Calculated properties

amorphous MoO3 with an OH density of 4.1 nm⁻², as a model of native Mo oxide, reaction Hf(NMe2)4 → Hf(NMe2)3* + NMe2* (Hf(NMe2)4 = tetrakis(dimethylamido)hafnium) at a full inhibitor layer of aniline (bound by aniline + OH* → C6H6N* + H2O; 2.7 per nm²), A = 1.46 nm² per cell
functional: r²SCAN+rVV10
remark: not checked against measurements; a structure isn't fully relaxed; from a constrained structure, not a true saddle; one patch of a glass that a learned potential made
TS energy relative to separated reactants: -1.65 eV
activation barrier relative to the adsorbed state: 0.27 eV
inhibitor-induced shift in transition-state energy (inhibited minus uninhibited surface, each at its best site): -0.40 eV

Li2PtH2 in Immm, r²SCAN geometry, a < b < c setting
functional: LAK + Boltzmann transport with a constant mean free path
remark: the same calculation in r2SCAN missed its lab check; the mean Hall coefficient's sign depends on the scattering that is assumed; so anisotropic that a polycrystal's value can lie far from the mean; numerically unsure, as it hardly conducts in one direction
weak-field ordinary Hall coefficient at 295 K with the magnetic field along the a axis: -7.40 ×10⁻¹⁰ m³/C
ordinary low-field Hall coefficient RH for B ∥ b at 295 K (negative for electrons): 2.87 ×10⁻¹⁰ m³/C
low-field ordinary Hall coeff. (295 K, B ∥ c, n-type negative): -0.008 ×10⁻¹⁰ m³/C
low-field ordinary Hall constant at 295 K, averaged over field directions (positive if hole-like): -1.51 ×10⁻¹⁰ m³/C

RuCl adsorbed on Al-terminated RuAl(100) precovered with 5.6 C per nm², 1.07 nm² cell
functional: r²SCAN+rVV10//rev-vdW-DF2
remark: the same calculation in rev-vdW-DF2 missed its lab check on clean surfaces; the surface itself rearranges; the layer rearranges into a higher form than its reference, and a lower one may exist
formation energy (reference species: Ru(s), HCl(g), H2(g)): -1.60 eV
adsorption energy relative to that on the clean surface (positive = destabilized): -1.36 eV

diamond cubic elemental silicon in Fd-3m, S_Si–N_Si center, charge 0, C3v symmetry, atom: the defect's S, with 3 Si as neighbours
functional: r2SCAN
on-site force constant along the stiffest axis (all other atoms fixed): 8.24 eV/Å²
middle eigenvalue of the on-site force-constant matrix with all other atoms held fixed: 8.10 eV/Å²
self-force constant along the softest principal axis with the rest of the lattice frozen: 5.10 eV/Å²